Calculations on a neutral missing platinum atom (VPt) in YPt2Al (#166) (relative to the pure elements, supercell of 32 atoms) with rev-vdW-DF2 (remark: doubtful: it includes the strain energy of another functional's geometry) yield a defect formation enthalpy ΔH_f of 1.62 eV. With HSE06, we obtain for a neutral missing potassium atom (VK) in KBaCoH6 (#216) (relative to the pure elements, supercell of 36 atoms) (remark: doubtful: it includes the strain energy of another functional's geometry) a defect formation enthalpy ΔH_f of 3.43 eV. Calculations on a neutral missing indium atom (VIn) in Nb3In (#123) (32-atom cell, Nb-rich growth conditions) with PET-MAD-S 1.6 (machine-learned potential) yield a defect formation enthalpy ΔH_f of 2.56 eV. Calculations on a neutral missing palladium atom (VPd) (11-fold site) in SrPd6Si4 (#187) (relative to the pure elements, supercell of 33 atoms) with BEEF-vdW (remark: doubtful: it includes the strain energy of another functional's geometry) yield a defect formation enthalpy ΔH_f of 1.82 eV. Calculations on a neutral missing germanium atom (VGe) in ordered Ti5Ge1.5Si1.5 (#189) (relative to the pure elements, supercell of 32 atoms) with r2SCAN yield a defect formation enthalpy ΔH_f of 4.08 eV. With HSE06, we obtain for a neutral Te-on-Ti antisite in CsTiTe2 (C2/c) (32-atom cell, from the pure elements) (remark: doubtful: it includes the strain energy of another functional's geometry) a defect formation enthalpy ΔH_f of 3.29 eV. With r2SCAN, we obtain for a neutral Mo vacancy in MoCo5 (R-3c) (36-atom cell, Mo-rich) a defect formation enthalpy ΔH_f of 1.08 eV. Calculations on a neutral selenium antisite on the tellurium site (SeTe) in ordered Cd0.75Hg0.25Se0.75Te0.25 (#156) (relative to the pure elements, supercell of 32 atoms) with MACE-MPA-0 (machine-learned potential) yield a defect formation enthalpy ΔH_f of -0.17 eV. With r2SCAN, we obtain for the neutral copper self-interstitial (Cu_i) in CaScCuS2Te (#63) (relative to the pure elements, supercell of 36 atoms) a defect formation enthalpy ΔH_f of 1.31 eV. With r2SCAN+D3(BJ)-ATM, we obtain for a neutral missing lithium atom (VLi) in LiGaI4 (#82) (relative to the pure elements, supercell of 48 atoms) (remark: doubtful: it includes the strain energy of another functional's geometry) a defect formation enthalpy ΔH_f of 3.75 eV. Calculations on a neutral missing niobium atom (VNb) (site 1 of 5) in TaNb14Mo (#123) (relative to the pure elements, supercell of 32 atoms) with r2SCAN yield a defect formation enthalpy ΔH_f of 2.98 eV. Calculations on a neutral interstitial hydrogen atom (H_i) in Sr2Pd6BSi (#12) (relative to the pure elements, supercell of 30 atoms) with PBEsol yield a defect formation enthalpy ΔH_f of -0.09 eV. With MACE-MPA-0 (machine-learned potential), we obtain for a neutral silver antisite on the gold site (AgAu) (next to 6 Ba and 1 Pd) in Ba6PdAu2Ag (#146) (relative to the pure elements, supercell of 30 atoms) a defect formation enthalpy ΔH_f of 1.06 eV. Calculations on a neutral missing scandium atom (VSc) (site 1 of 3) in Sc5GaN6 (#12) (relative to the pure elements, supercell of 36 atoms) with mBEEF (remark: doubtful: it includes the strain energy of another functional's geometry) yield a defect formation enthalpy ΔH_f of 9.77 eV. With AM05, we obtain for a neutral missing oxygen atom (VO) (site 5 of 10) in HfWO5 (#6) (relative to the pure elements, supercell of 28 atoms) (remark: doubtful: it includes the strain energy of another functional's geometry) a defect formation enthalpy ΔH_f of 4.03 eV. Calculations on a neutral Mg-on-Pt antisite in SrMgPt2Sn (I-4m2) (25-atom cell, from the pure elements) with r2SCAN yield a defect formation enthalpy ΔH_f of 1.90 eV. Calculations on a neutral Ag-on-Sc antisite in Sc2AgGa (Fm-3m) (32-atom cell, from the pure elements) with PBEsol yield a defect formation enthalpy ΔH_f of 0.98 eV. Calculations on the neutral selenium self-interstitial (Se_i) in Cd4HgZnSe6 (#156) (relative to the pure elements, supercell of 48 atoms) with optB88-vdW (remark: doubtful: it includes the strain energy of another functional's geometry) yield a defect formation enthalpy ΔH_f of 1.27 eV. With PBEsol, we obtain for a neutral Si vacancy in UOs2Si2 (C2/m) (30-atom cell, from the pure elements) a defect formation enthalpy ΔH_f of 3.86 eV. With PET-OMat-S (machine-learned potential), we obtain for a neutral missing indium atom (VIn) (site 3 of 4) in ordered In0.5Ga0.125Al0.375N (#6) (relative to the pure elements, supercell of 32 atoms) a defect formation enthalpy ΔH_f of 5.64 eV. Calculations on a neutral missing lead atom (VPb) in K2PbSeTe (#11) (relative to the pure elements, supercell of 40 atoms) with PBEsol yield a defect formation enthalpy ΔH_f of 2.54 eV. With MACE-MPA-0 (machine-learned potential), we obtain for a neutral interstitial hydrogen atom (H_i) in RbCrCl3 (#15) (relative to the pure elements, supercell of 40 atoms) (remark: not the ground state) a defect formation enthalpy ΔH_f of 0.65 eV. With rev-vdW-DF2, we obtain for a neutral missing tungsten atom (VW) in ordered W0.5Mo2.5Al (#115) (relative to the pure elements, supercell of 32 atoms) (remark: doubtful: it includes the strain energy of another functional's geometry) a defect formation enthalpy ΔH_f of 3.16 eV. Calculations on the neutral lead self-interstitial (Pb_i) in Pb3SSe2 (#2) (relative to the pure elements, supercell of 24 atoms) with PET-OMat-S (machine-learned potential) yield a defect formation enthalpy ΔH_f of 2.48 eV.